| Formula | Space group | Method | Electron effective mass [m_e] |
|---|---|---|---|
| orthorhombic MgCd2ZnSe4 | Amm2, No. 38 | r2SCAN | 0.13 |